formula & space group & theory & real dielectric function ε1(633 nm) & imaginary part of the relative permittivity at 633 nm \\
\hline
orthorhombic Al₅Au₃Y₂ & Ibam, #72 & r2SCAN meta-GGA & 0.39 & 15 \\
tetragonal SnLa₂SrC & P4/mmm, #123 & r2SCAN meta-GGA & 6.7 & 12 \\
orthorhombic Zr₃Y & Pmmn, #59 & r2SCAN meta-GGA & -2.2 & 28 \\
rhombohedral AuPd₄Mg₂Sb & R3̄m, #166 & r2SCAN meta-GGA & -4.7 & 9.2 \\
tetragonal SnInSc₆ & P4/mmm, #123 & r2SCAN meta-GGA & -2.3 & 16 \\
cubic Ru₂ZrSc & Fm3̄m, #225 & r2SCAN meta-GGA & 3.7 & 20 \\
tetragonal Zn₃Pt₁₂W & P4/mmm, #123 & r2SCAN meta-GGA & -9.8 & 33 \\
tetragonal Au₄YLa & P4/mmm, #123 & r2SCAN meta-GGA & -2.0 & 15 \\
tetragonal IrMg₈ & I4/mmm, #139 & r2SCAN meta-GGA & -14 & 21 \\
Ti2CrCu & P4/mmm & r2SCAN meta-GGA & 4.9 & 23 \\
monoclinic AuMg₃Ca & P2₁/m, #11 & r2SCAN meta-GGA & -15 & 13 \\
tetragonal Sn₂MgY₂ & P4/mbm, #127 & r2SCAN meta-GGA & 5.4 & 23 \\